Simulation summary

A 2D sheet of 3R-NbS<sub>2</sub> (R3m) (5 monolayers) was studied in r²SCAN+D3(BJ), where its cleavage energy equals 0.47 J/m². Within PET-MAD-S 1.6+D3(BJ) (machine-learned potential), a 2D sheet of Janus SnSSe (1L) is found to have a cleavage energy of 0.30 J/m². Within PBE+D3(BJ), a sheet of WReS4 (Cm) (2 layers) is found to have a cleavage energy of 0.59 J/m². Within PBE+D3(BJ), a 2D sheet of ordered BiSbSe<sub>1.5</sub>Te<sub>0.5</sub>S (Pm) (1L) is found to have a cleavage energy of 0.40 J/m². Within rVV10, a 2D sheet of alpha-GeSe (3 monolayers) is found to have a cleavage energy of 0.50 J/m². Within CHGNet 0.3.0+D3(BJ) (machine-learned potential), a 2D sheet of 4H-SnSe<sub>2</sub> (1L) is found to have a cleavage energy of 0.38 J/m². A 2D sheet of ordered In<sub>0.5</sub>Ga<sub>0.5</sub>S<sub>0.5</sub>Se<sub>0.5</sub> (R3m) (1L) was studied in SevenNet-0+D3(BJ) (machine-learned potential), where its cleavage energy equals 0.31 J/m². Within r²SCAN+D3(BJ), a 2D sheet of S2 Se1 Zr1 (Pm) (1L) is found to have a cleavage energy of 0.34 J/m². Within DFT-LDA, a 2D sheet of tetradymite-type Sb<sub>2</sub>SeTe<sub>2</sub> (1L) is found to have a cleavage energy of 0.31 J/m². Within DFT-LDA, a sheet of 2H-WTe2 (P63/mmc) (4 layers) is found to have a cleavage energy of 0.36 J/m². Within r²SCAN+D3(BJ), a 2D sheet of Mo1 Te2 (P2<sub>1</sub>/m) (2 monolayers) is found to have a cleavage energy of 0.43 J/m². A 2D sheet of ordered ZrS<sub>0.5</sub>SeTe<sub>0.5</sub> (Pm) (2 monolayers) was studied in PBE+D3(BJ), where its cleavage energy equals 0.45 J/m². Within PBE+D3(BJ), a 2D sheet of S1 Se1 Ti1 (P6<sub>3</sub>mc) (2 monolayers) is found to have a cleavage energy of 0.49 J/m². A sheet of Zr2N2ClBr (R3m) (2 layers) was studied in PBE+D3(BJ), where its cleavage energy equals 0.30 J/m². A 2D sheet of Te5 Zr1 (Cmcm) (2 monolayers) was studied in PBE+D3(BJ), where its cleavage energy equals 0.38 J/m². Within r²SCAN+rVV10, a 2D sheet of Pt1 Te1 (R-3m) (2 monolayers) is found to have a cleavage energy of 0.66 J/m².